DFT results

[PET-OMat-S (machine-learned potential)] Hf₃AuGa₃ in C2/m, (1 0 0) face, 9.6-Å-thick slab: E_surf = 1.53 J m⁻²
[hybrid DFT (HSE06)] La₆GaSb₂ in P6̄2m, (101̄0) face, 7.4-Å-thick slab (remark: doubtful: it includes the strain energy of another functional's geometry): E_surf = 0.85 J m⁻²
[DFT (PBEsol)] MgAg14Al in Amm2, neutral Ag vacancy (site 4 of 7), 32-atom cell: average outward displacement of the defect's nearest neighbors = -0.033 angstrom, largest atomic shift in the host crystal = 0.070 angstrom
[PBE0-1/3] Ca₃BPO₃ in P6₃/mmc: calculated largest E_g near the Fermi energy = 4.461 eV, calculated highest occupied to lowest unoccupied eigenvalue gap = 4.461 eV
[DFT (LDA)] In₆NP₄As in R3, neutral In vacancy defect (site 4 of 4), 24-atom simulation cell, with respect to the elemental phases (remark: doubtful: it includes the strain energy of another functional's geometry): defect formation energy = 4.30 eV
[r2SCAN+SOC] Ti₅Ta₃N₄ in P4mm, Zr atom occupying a Ti lattice site (site 1 of 5), 1 of 20 replaced: DOS within ~0.4 eV of E_F = 0.647 states/eV per atom
[r2SCAN+D3(BJ)] BaMo₆Te₆ in P6̄, neutral Te-on-Mo antisite defect (site 1 of 2), 26-atom simulation cell, with respect to the elemental phases: defect formation energy = 2.65 eV
[hybrid DFT (HSE06)] MgV4GaC2 in P-6m2, (11-20) surface, 7.3 Å film: WF = 3.51 eV
[DFT (PBEsol)] Ta₅Nb₂N₇ in P6̄m2, vanadium atom occupying a Nb lattice site, 12.5% V doping: calculated highest occupied to lowest unoccupied eigenvalue gap = 0.000 eV
[PBEsol+DMFT] KCrSeTe in R3m, (112̄0) face, 5.9-Å-thick slab: max. long-lived d moment (PM state) = 3.646 Bohr magnetons, max. instantaneous d moment = 3.835 Bohr magnetons
[r2SCAN+D3(BJ)] HfZrS₄ in C2/m, atomically thin sheet, 2-layer slab: average distance from each atom to its closest neighbor = 2.548 angstrom, z_max − z_min of the atomic positions = 8.769 angstrom, average interlayer spacing = 5.878 angstrom
[DFT (LDA)] Sn₄Sb₃Te in Cmmm, neutral Sb vacancy defect (site 1 of 2), 32 atoms per supercell: DOS within ~0.4 eV of E_F = 0.464 states/eV per atom
[r2SCAN+D3(BJ)] MgB₂F₈ in C2/m: average electron effective mass = 0.64 mₑ
[rVV10] SnGeIn₄Te₈ in C2/m, atomically thin sheet, 2-layer slab: energy of cleavage = 0.29 J m⁻²
[MACE-MPA-0 (machine-learned potential)] PdAgS4 in P2/c, (010) surface, 7.7 Å film: E_surf = 0.22 J m⁻²
[DFT (PBEsol)] Y2ScInN in P4/mmm: calculated band gap = 0.00 eV